Q: What does LAK on r²SCAN geometries give for an O atom (neighbours Ga at 1.80 Å (which has 4 O), Ga at 1.83 Å (3 O); 2.41 Å from the defect) at an O vacancy (charge +1; the missing O was bonded to 3 Ga; nearest metals Ga at 1.8 Å, Ga at 2.1 Å, Ga at 2.6 Å, Ga at 3.1 Å and Ga at 3.1 Å) in amorphous GaZnO_x (Ga/Zn = 5/1) (remark: a learned potential made the glass; this form is never the stable one in HSE06)?
A: The s-orbital spin population in the atom's PAW sphere is 0.008 electrons and the on-site p spin magnetisation within the PAW radius is 0.092 electrons.

Task: estimate the ωB97M-V/SMD//B3LYP-D4 result for the splitting of the SiH-Si surface dimer at its Si-Si bond by HF₂⁻ dissolved in water, on a nine-atom Si(100) cage with added H termination that models silicon (plus 3 explicit H2O, etchant conc. 1 M, proceeding associatively) (remark: this method missed its lab check).
Answer: gas-phase electronic component of the free-energy barrier at 25 °C -31.4 kJ/mol, ΔΔG‡_solv (continuum model, 25 °C) 65.0 kJ/mol, zero-point correction to the Gibbs free energy barrier at 25 °C -8.3 kJ/mol, ΔH_therm contribution to ΔG‡(25 °C) 6.2 kJ/mol and −TΔS‡ at 25 °C 42.0 kJ/mol

Task: estimate the HISS result for an O vacancy near the interface of amorphous SiO2 on amorphous InGaZnO4 (model 2) (6.6 Å into the amorphous InGaZnO4 from interface 1, total charge +1, reaction: H in the O vacancy → the vacancy + H on a nearby anion) (remark: one path at one site in one model; not checked against measurements).
Answer: barrier for the forward reaction 1.67 eV

Q: What does r²SCAN-D4/SMD//B3LYP-D4 with 12 explicit outer waters give for the aqueous equilibrium [GeCl2(OH)2(H2O)] + Cl⁻ + H⁺ ⇌ [GeCl3(OH)] + 2 H2O (remark: not checked against measurements, and ωB97M-V/SMD's mean absolute error on binding constants is 1.8 log units; a structure keeps a stray imaginary mode)?
A: The decimal logarithm of the equilibrium constant K at 25 °C is -9.8.

Q: What does HSE06 at r²SCAN's lattice give for a pair made of hydrogen at an interstitial site and a gallium-site vacancy in InGaZnO₄ (IGZO) in #10 (Ga and Zn ordered in rows, charge -2, Cs symmetry, local vibrational mode: the 2nd highest of 3, a bend or wag of H across its bond to O)?
A: The harmonic frequency is 979 cm⁻¹.

Q: What does r²SCAN give for a free-standing (110) nanofilm (thickness 3.05 nm) of Ag (elemental silver) in #225 (21 monolayers, 300 K, transport along [001]) (remark: not checked against measurements)?
A: The G_ball/W (ΔE_F = -0.2 eV) is 28.5 G₀/nm, the G_ball/W (ΔE_F = -0.1 eV) is 29.0 G₀/nm, the G_ball/W (ΔE_F = +0.1 eV) is 30.6 G₀/nm and the G_ball/W (ΔE_F = +0.2 eV) is 30.3 G₀/nm.

Task: estimate the LAK + Landauer transport result for N at the (101̄3)[12̄10] symmetric tilt boundary in hexagonal close-packed Ru (solute in interstitial positions, 1.5 per nm² of boundary area) (remark: the same calculation in r2SCAN missed its lab check on pure metals' clean boundaries; may not be converged).
Answer: ΔRA relative to the clean boundary 0.043 fΩ m², specific resistance 0.362 fΩ m², mean electron reflection probability 39.0 % and Landauer G/A 1.080 ×10¹⁵ S/m²

Q: What does ωB97M-V/C-PCM//B3LYP-D4 give for the aqueous cleavage of the Si-Si bond of Si(SiH3)(CH3)(OH)-SiH3 (a cluster model of silicon with carbon) by F⁻ (plus 3 explicit H2O, etchant conc. 1 M, proceeding associatively) (remark: this method missed its lab check; the change with temperature is unreliable)?
A: The log10 of the pseudo-first-order Eyring rate constant per bond in s⁻¹ at 80 °C and 1 mol/L etchant is 4.1.

Q: What does RPBE give for Mo_5 on TiN(111) with the next N plane completely substituted by O (unreacted adsorbed state) (remark: the same calculation in r2SCAN+rVV10 missed its lab check; an idealized termination)?
A: The energy of the heaped or upright form less the flat-lying form is -0.91 eV.

Q: What does ωB97M-V/SMD//B3LYP-D4 give for the aqueous cleavage of the Si-H bond of SiH(GeH3)F-H (a cluster model of SiGe) by HF (3 further explicit waters, etchant at 1 mol/L, associative path) (remark: this method missed its lab check)?
A: The gas-phase electronic component of the free-energy barrier at 25 °C is 37.4 kJ/mol, the ΔΔG‡_solv (continuum model, 25 °C) is -16.4 kJ/mol, the zero-point correction to the Gibbs free energy barrier at 25 °C is -4.0 kJ/mol, the ΔH_therm contribution to ΔG‡(25 °C) is 2.0 kJ/mol and the −TΔS‡ at 25 °C is 44.4 kJ/mol.

Task: estimate the r²SCAN result for Gd-substituted wurtzite GaN (16.7% cation-site substitution) ((0001) growth plane, +2% biaxial strain, disorder represented by a single quasi-random Ga₄₀Gd₈N₄₈ supercell) (remark: not checked against measurements).
Answer: thickness-extensional coupling factor squared, k_t² 6.8 %

Q: What does ωB97M-V//ωB97X-D3(BJ) give for the gas-phase ion-pair formation e⁻ + ZnEt(NH2) → ZnEt⁺ + NH2⁻ + e⁻ (remark: not checked against measurements)?
A: The thermodynamic energy threshold E_thr at 0 K is 9.90 eV.

Task: estimate the ωB97M-V//ωB97X-D3(BJ) result for the gas-phase ion-pair formation e⁻ + Rh(MeCp)(CO) → Rh(CO)⁺ + MeCp⁻ + e⁻ (remark: not checked against measurements; a ground state's spin is unsure).
Answer: thermodynamic energy threshold E_thr at 0 K 8.91 eV

Task: estimate the r²SCAN + a Boltzmann size-effect model result for C14 ScRu₂ ((112̄0) single crystal, in-plane transport perpendicular to [0001], fully diffuse surface scattering (p = 0)) (remark: not checked against measurements; its bulk resistivity comes from a calculation that missed its lab check).
Answer: thin-film resistivity at 295 K and 5 nm thickness 89.7 μΩ cm, thin-film resistivity at 295 K and 10 nm thickness 81.5 μΩ cm and thin-film resistivity at 295 K and 20 nm thickness 77.7 μΩ cm

Task: estimate the r²SCAN+rVV10 result for the etch step *In + *PH + HF(g) + NH3(g) → *In-F + *PH-H + NH3(g) (HF splitting its H-F bond over In and PH, with NH3 as the proton's relay) on InP(100)-(2×2), ending in P dimers with one H each (1.39 nm² surface cell) (remark: not checked against measurements).
Answer: total binding energy of the two co-adsorbed molecules before reaction (negative if bound) -1.26 eV, energy of the separated products relative to the separated reactants -0.66 eV, energy of reaction from the isolated reactants to the adsorbed products, without desorption -0.96 eV and ΔE_des of the gaseous product 0.30 eV

Task: estimate the CCSD(T)//ωB97X-D3(BJ) result for the gas-phase dissociation IrClBr3 → IrClBr2 + Br (remark: not checked against measurements; a ground state's spin is unsure).
Answer: BDE at 0 K 1.72 eV